DFT results

Calculations on rhombohedral Sc₂InAlO₆ (#146) with DFT (PBE) yield a calculated smallest direct gap of 3.649 eV. With DFT-LDA, we obtain for SiGeC2 (P-6m2) (-2.25% biaxial strain in the (10-10) plane) an energy relative to the unstrained cell of 12.34 meV/atom and a mean in-plane stress, positive in tension of -5.728 GPa.